Simulation summary

Q: What does r2SCAN meta-GGA give for the 96 O atoms in amorphous ternary oxide containing indium and zinc in a mole ratio of 2 to 1 (no defects, quench #7) (remark: such values missed their lab check; a learned potential made the glass)?
A: The mean size of the quadrupole coupling C_Q of ¹⁷O (over all) is 2.75 MHz, the mean size of the quadrupole coupling C_Q of ¹⁷O (over the 20 bonded to 3 metals) is 4.07 MHz and the mean size of the quadrupole coupling C_Q of ¹⁷O (over the 76 bonded to 4 metals) is 2.40 MHz.

Task: estimate the r²SCAN molecular dynamics result for the recoil ejection of SiCl from the surface of Si0.5Ge0.5(100)-(2×1), with one H on each dimer atom, then modified (added HCl: 0.8 per nm²) (kick along the outward normal to the group SiCl as a whole, which has 1 Si-Si and 2 Si-Ge bonds to the surface and whose Si lies 1.93 Å below the highest atom, 1.22 nm² cell at 0 K, one trajectory after a recoil of 8.763 eV).
Answer: rise of the SiCl (at 10.02 fs) 0.51 Å, rise of the SiCl (at 20.92 fs) 1.00 Å, rise of the SiCl (at 35.04 fs) 1.54 Å, rise of the SiCl (at 50.44 fs) 2.02 Å, rise of the SiCl (at 70.24 fs) 2.54 Å and rise of the SiCl (at 92.24 fs) 3.03 Å

Q: What does r2SCAN meta-GGA give for O on N's site with added H near the interface of Al2O3 on GaN(0001) (0.9 Å from the Al2O3/Ga-face GaN(0001) interface (interface 1), on the GaN side) (remark: one site in one model; not checked against measurements)?
A: The binding energy (positive if bound) relative to interstitial H 5.1 Å into the GaN (Fermi level at the VBM of GaN) is 0.83 eV, the binding energy (positive if bound) relative to interstitial H 5.1 Å into the GaN (Fermi level at mid-gap of GaN) is 0.83 eV and the binding energy (positive if bound) relative to interstitial H 5.1 Å into the GaN (Fermi level at the CBM of GaN) is 1.32 eV.

Q: What does harmonic transition-state theory on rev-vdW-DF2 give for the reaction NH3* → NH2* + H* on Rh(211) precovered with 5.6 Cl per nm² (1.07 nm² cell) (remark: this method missed its lab check on clean surfaces' barriers; the barrier may be too high, as the path starts above the reactants' lowest state; the layer rearranges into a higher form than its reference, and a lower one may exist; any barrier to entering the layer is left out)?
A: The log10 of the reaction probability per collision from the gas (300 °C, if the layer doesn't block it) is -4.4.